DFT results

Within LC-ωPBE-D3(BJ)/SMD//B3LYP-D4, the Si–O bond-breaking reaction of H3PO4 with the tin silicate cluster SiF3-OSn(OH)3 in water (associative pathway, 3 additional explicit waters, etchant concentration 1 mol/L) (remark: this method missed its lab check; in ωB97M-V/SMD it lies below a neighboring minimum, so is no barrier from that side; includes the metal's uptake of water; the metal may hold too few waters; forms with a further bridge, which can be much lower, were left out) is found to have a free energy of the H-transfer transition state TS4 relative to the isolated reactants at 25 °C of -45.5 kJ/mol.
Within HISS, an O vacancy with added NH near the interface of amorphous SiO2 on amorphous InGaZnO4 (1.3 Å into the amorphous InGaZnO4 from interface 1) (remark: one site in one model; a lower structure may be missing; the passivant doesn't stay bonded at the defect; the defect moves or rebonds away from this site; an unsure charge correction; not checked against measurements) is found to have an energy gain upon attaching a gas-phase NH radical (EF − E_VBM = 0 in amorphous InGaZnO4) of 9.60 eV and an energy required to remove the bound NH as a free radical with the electron chemical potential at mid-gap of amorphous InGaZnO4 of 2.49 eV.
A La–vacancy defect pair (LaHf–VO) in zircon-type HfSiO4 (charge +2, spin 1/2, about C1 symmetry, nucleus: Si with 4 O at 1.60 to 1.65 Å, 1.65 Å from the atom with the most spin) was studied in HSE06 (remark: the defect's images may have set the spin's place), where its Voronoi atomic spin population ρ equals -0.009 electrons, its local s-channel spin population (PAW-sphere projection) equals -0.003 electrons and its site-projected net spin of p character (PAW sphere) equals -0.007 electrons.
Within rev-vdW-DF2, the band of the C-C stretch of CH bonded to two C and Rh (mixed with the bend of CH bonded to two C and Rh; the highest in wavenumber of 3 such; 2 modes per cell) at the reacting site after the step RuCp2 → Ru(C5H5)* + C5H5* on bare Rh(111) surface (1.0 nm² supercell) (remark: such values missed their lab check in r2SCAN+rVV10; the product may have lower forms) is found to have a mean harmonic wavenumber weighted by IR intensity of 1270 cm⁻¹.
The reaction Si-Si + HBr → Si-Br + H-Si of one molecule with one Si-Si bond in amorphous SiOₓ with x = 1.75 (modelled as Si40O70) (at one 2.3 Å bond picked for a low product, with the attacked Si bonded to 3 O and 1 Si, and the leaving Si to 3 O and 1 Si at angles of 110°, 110° and 111° to the bond, in the product) was studied in r2SCAN+rVV10 (remark: the glass is a bond-switching model), where its Bader charge on the attacked Si atom equals 3.16 e, its leaving Si Bader charge equals 3.13 e, its Bader charge on the Br atom of the molecule equals -0.68 e and its q_Bader(transferred H) equals -0.67 e.
A Mg–vacancy defect pair (MgGa–VAs) in cubic GaAs (charge-state-specific ground-state geometry) was studied in HSEsol (remark: the spin is unsure), where its charge-state -2 relaxation volume, Fermi level pinned to the valence band edge equals -20.5 Å³, its ΔV_rel (q = -2, EF = EC) equals -55.8 Å³, its lowest (most negative or least positive) strain derivative of the formation energy among defect orientations, (001) biaxial tension, charge state -2, Fermi level at the valence band maximum equals 42 meV/%, its maximum dE_f/dε over defect orientations for biaxial tensile strain in the (001) plane, q = -2, EF at the VBM equals 250 meV/%, its minimum ∂E_form/∂ε over orientations, uniaxial tension along [110] with lateral relaxation, charge state -2, Fermi level at Ev equals -11 meV/% and its maximum strain derivative of the defect formation energy over orientations, uniaxial tension along [110], charge state -2, Fermi level at the VBM equals 149 meV/%.
Within HSE06, a vacant O site near the interface of the ZrO2/SiO2 stack on the (001) face of Si (4.7 Å into the amorphous ZrO2 from interface 3, the second SiO2/ZrO2 interface, bonded to 3 zirconium atoms) (remark: one site in one model) is found to have a net spin magnetic moment in charge state 0 of 0.00 Bohr magnetons and a shortest Zr-Zr distance across the vacancy in charge state 0 of 3.62 Å.
Within r2SCAN ΔSCF on r2SCAN+rVV10 geometries, a surface Cu atom (bonded to 8 Cu, and to C of the adsorbate; 0.1 Å above the adsorbate-free surface's top heavy atom) beside intact adsorbed acetylacetone (enol) on bare Cu(100) (coverage 0.99 per nm²) (remark: its lab check passed, but had no case like this) is found to have a Cu 2p3/2 BE (vs. EF, one-point calibration to experiment) of 932.82 eV, a ΔBE(Cu 2p3/2) vs. the substrate peak of 0.01 eV, a Cu 2p3/2 XPS shift due to initial-state effects, measured from the substrate's own peak of 0.14 eV and a screening component of the substrate-referenced copper 2p3/2 binding-energy shift of -0.13 eV.